First-principles data

DFT-PBEsol run on tetragonal Mn2Sb (space group P4/nmm), +1.5% uniaxial strain along [001] finished: magnetization M = 0.00 μB per atom [measured: unstrained Mn2Sb (Cu2Sb (C38) type, P4/nmm): saturation moment per atom 0.624 μB (extrapolated to 0 K, magnetization)]
DFT-PBE run on In2V2O3S3 (space group C2), spins alternating (100) planes finished: magnetization M = 0.00 μB per atom
DFT (LDA) run on Cu2MnSiTe4 (space group I-42m), at 4 GPa finished: magnetization M = 0.57 μB per atom
r2SCAN+rVV10 run on Sb2Sr2CdFe2O8 (space group I4/mmm) finished: magnetization M = 0.47 μB per atom
revPBE run on Hf2ZrVSe8 (space group P-3m1), +2% biaxial strain in the (0001) plane finished: magnetization M = 0.09 μB per atom
DFT (r2SCAN) run on Na2CrGeO5 (space group P21212) finished: magnetization M = 0.22 μB per atom
DFT (r2SCAN) run on RbNiZn3F9 (space group P-6c2) finished: magnetization M = 0.14 μB per atom
DFT-PBE run on monoclinic KCrF3, -2.4% biaxial strain in the (001) plane finished: magnetization M = 0.80 μB per atom